First-principles data

- anatase TiO$_{2}$(001) hydroxylated to 4.7 terminal OH groups/nm², Ti atom (in HI2OTi; bonded to O and 2 I, and to 2 O of the surface) of the adsorbed product of the step O-TiI3* + H2O → O-TiI2(OH)* + HI (earlier: TiI4 binds at O-H and loses I as HI), coverage 0.78 per nm²: PBEsol ΔSCF on r2SCAN+rVV10 geometries (remark: not checked against measurements; the real surface's full reconstruction is left out; the product may have lower forms; less sure for a transition metal in a compound) core-level Ti 2p3/2 binding-energy shift (relative to Ti bonded to 4 I in gaseous titanium tetraiodide) -0.53 eV
- pristine copper (111) substrate, Ti atom (in C4H12N2Ti; bonded to 2 N, and to 4 Cu of the surface) of the adsorbed product of the step Ti(NMe2)3* → Ti(NMe2)2* + NMe2* (earlier: Ti(NMe2)4 dissociates at its bond to NMe2), coverage 1.14 per nm²: r2SCAN ΔSCF on r2SCAN+rVV10 geometries (remark: not checked against measurements; the product may have lower forms; less sure for a transition metal in a compound) core-level Ti 2p3/2 binding-energy shift (relative to Ti bonded to 4 N in gaseous Ti(NMe2)4, after adding the adsorbate-free surface's work function) -0.95 eV, initial-state part of the Ti 2p3/2 shift (relative to Ti bonded to 4 N in gaseous Ti(NMe2)4, after adding the adsorbate-free surface's work function) 2.24 eV, final-state (screening) part of the Ti 2p3/2 shift (relative to Ti bonded to 4 N in gaseous Ti(NMe2)4, after adding the adsorbate-free surface's work function) -3.19 eV
- pristine TiN(100), surface Ti atom (bonded to 5 N, and to F of the adsorbate; 0.1 Å below the adsorbate-free surface's top heavy atom; one of 4 alike) beside the adsorbed product of the step WF5* → WF4* + F* (earlier: WF6 dissociates at its bond to F), coverage 0.86 per nm²: PBEsol ΔSCF on r2SCAN+rVV10 geometries (remark: its lab check passed, but had no case like this; the product may have lower forms) Ti 2p3/2 BE shift from the substrate signal 0.16 eV
- clean C54-TiSi$_{2}$(001), surface Ti atom (bonded to 8 Si, and to O of the adsorbate; 0.1 Å above the adsorbate-free surface's top heavy atom) beside reacted W(CO)6 (split into C6O5W (on Si and Ti) and O (on Si and Ti)), coverage 0.64 per nm²: PBEsol ΔSCF on r2SCAN+rVV10 geometries (remark: its lab check passed, but had no case like this; the thin slab distorts; the surface is metastable, as it has a lower form; other products may be lower) Ti 2p3/2 BE shift from the substrate signal 0.55 eV